| crystal | symmetry | system | method | result |
|---|---|---|---|---|
| MoSTe | - | Sb substituting for Mo (8-fold site) in a sheet, 1 in 12 | r2SCAN+rVV10 | net spin magnetic moment per cell 1 μB; maximum site-projected spin moment 0.226 μB |
| potassium lithium thorium sulfide K₂Li₂ThS₄ | C2/m, no. 12 | Se(S) (next to 1 Li), 1 in every 16 substituted | HSE06 | a 14.98 Å; unit-cell parameter b 4.159 Å; lattice constant c 7.590 Å; ⟨dNN⟩ at the dopant site 2.566 Å; change in average atomic volume 0.811 % |